{"compound": "wurtzite ZnO", "space_group": "P63mc", "system": "K on Zn's site, charge -1, no free-carrier scattering, 1e20 defects/cm³", "method": "PBEsol (partly with r2SCAN force constants) + T-matrix and Boltzmann transport", "remark": "the same calculation in r2SCAN missed its lab check on dopants that give free carriers; the defect's scattering is probably a little low", "mean phonon relaxation rate due to defect scattering at 1.5 THz [ns⁻¹]": 13, "mean phonon relaxation rate due to defect scattering at 2 THz [ns⁻¹]": 74, "mean phonon relaxation rate due to defect scattering at 3 THz [ns⁻¹]": 50, "mean phonon relaxation rate due to defect scattering at 4 THz [ns⁻¹]": 38}
{"compound": "4H-SiC", "system": "Cd at the C position, 4H polytype, hexagonal (h) C site, neutral, 2 unpaired electrons, 1e20 defects/cm³", "method": "PBEsol (partly with r2SCAN force constants) + T-matrix and Boltzmann transport", "remark": "the same calculation in r2SCAN missed its lab check; leaves out scattering by the defect's spin or reorientation; from a small supercell, whose images affect the defect strongly", "mean phonon relaxation rate due to defect scattering at 2 THz [ns⁻¹]": 15, "mean phonon relaxation rate due to defect scattering at 3 THz [ns⁻¹]": 340, "mean phonon relaxation rate due to defect scattering at 4 THz [ns⁻¹]": 39, "mean phonon relaxation rate due to defect scattering at 6 THz [ns⁻¹]": 140, "mean phonon relaxation rate due to defect scattering at 8 THz [ns⁻¹]": 180, "mean phonon relaxation rate due to defect scattering at 12 THz [ns⁻¹]": 170}
{"compound": "beta-Ga2O3", "system": "Se at the O position, threefold (two octahedral Ga neighbors) O site, charge +2, Se relaxed off the site, no free-carrier scattering, 1e20 defects/cm³", "method": "HSE06 (partly with r2SCAN force constants) + T-matrix and Boltzmann transport", "remark": "the same calculation in r2SCAN missed its lab check on dopants that give free carriers; the defect's scattering is probably a little low", "mean phonon relaxation rate due to defect scattering at 1.5 THz [ns⁻¹]": 15, "mean phonon relaxation rate due to defect scattering at 2 THz [ns⁻¹]": 79, "mean phonon relaxation rate due to defect scattering at 3 THz [ns⁻¹]": 120, "mean phonon relaxation rate due to defect scattering at 4 THz [ns⁻¹]": 150, "mean phonon relaxation rate due to defect scattering at 6 THz [ns⁻¹]": 140}
{"compound": "ZnInGaO4", "space_group": "R3m", "system": "N on O's site, ordered model, (3 Ga + 1 Zn)-coordinated O site, charge -1, no free-carrier scattering, 1e20 defects/cm³", "method": "PBEsol (partly with r2SCAN force constants) + T-matrix and Boltzmann transport", "remark": "the same calculation in r2SCAN missed its lab check on dopants that give free carriers; the defect's scattering is probably a little low; the real, disordered material conducts heat much less well", "mean phonon relaxation rate due to defect scattering at 1.5 THz [ns⁻¹]": 0.46}
{"compound": "beta-Si3N4", "space_group": "P63/m", "system": "Sr on Si's site, charge -2, Sr relaxed off the site, like an interstitial beside a vacancy, no free-carrier scattering, 1e20 defects/cm³", "method": "r2SCAN + T-matrix and Boltzmann transport", "remark": "this method missed its lab check on dopants that give free carriers; the defect's scattering is probably a little low; this method makes the pure crystal's conductivity far too high", "mean phonon relaxation rate due to defect scattering at 2 THz [ns⁻¹]": 3.7, "mean phonon relaxation rate due to defect scattering at 3 THz [ns⁻¹]": 90, "mean phonon relaxation rate due to defect scattering at 4 THz [ns⁻¹]": 150, "mean phonon relaxation rate due to defect scattering at 6 THz [ns⁻¹]": 170, "mean phonon relaxation rate due to defect scattering at 8 THz [ns⁻¹]": 240, "mean phonon relaxation rate due to defect scattering at 12 THz [ns⁻¹]": 200}
{"compound": "wurtzite BeO", "space_group": "P63mc", "system": "P on Be's site, charge +1, no free-carrier scattering, 1e20 defects/cm³", "method": "r2SCAN + T-matrix and Boltzmann transport", "remark": "this method missed its lab check on dopants that give free carriers; the defect's scattering is probably a little low", "mean phonon relaxation rate due to defect scattering at 3 THz [ns⁻¹]": 410, "mean phonon relaxation rate due to defect scattering at 4 THz [ns⁻¹]": 240, "mean phonon relaxation rate due to defect scattering at 6 THz [ns⁻¹]": 110, "mean phonon relaxation rate due to defect scattering at 8 THz [ns⁻¹]": 120, "mean phonon relaxation rate due to defect scattering at 12 THz [ns⁻¹]": 160, "mean phonon relaxation rate due to defect scattering at 16 THz [ns⁻¹]": 190}
{"compound": "tetragonal GeO2", "system": "W at the Ge position, charge +2, no free-carrier scattering, 1e20 defects/cm³", "method": "HSE06 (partly with r2SCAN force constants) + T-matrix and Boltzmann transport", "remark": "the same calculation in r2SCAN missed its lab check on dopants that give free carriers; the defect's scattering is probably a little low", "mean phonon relaxation rate due to defect scattering at 1.5 THz [ns⁻¹]": 23, "mean phonon relaxation rate due to defect scattering at 2 THz [ns⁻¹]": 13, "mean phonon relaxation rate due to defect scattering at 3 THz [ns⁻¹]": 37, "mean phonon relaxation rate due to defect scattering at 4 THz [ns⁻¹]": 140, "mean phonon relaxation rate due to defect scattering at 6 THz [ns⁻¹]": 91, "mean phonon relaxation rate due to defect scattering at 8 THz [ns⁻¹]": 86}
{"compound": "ZnTe", "space_group": "F-43m", "system": "P at the Te position, charge -1, no free-carrier scattering, 1e20 defects/cm³", "method": "PBEsol (partly with r2SCAN force constants) + T-matrix and Boltzmann transport", "remark": "the same calculation in r2SCAN missed its lab check on dopants that give free carriers; the defect's scattering is probably a little low", "mean phonon relaxation rate due to defect scattering at 0.5 THz [ns⁻¹]": 0.073, "mean phonon relaxation rate due to defect scattering at 1 THz [ns⁻¹]": 1.7, "mean phonon relaxation rate due to defect scattering at 1.5 THz [ns⁻¹]": 15, "mean phonon relaxation rate due to defect scattering at 2 THz [ns⁻¹]": 47}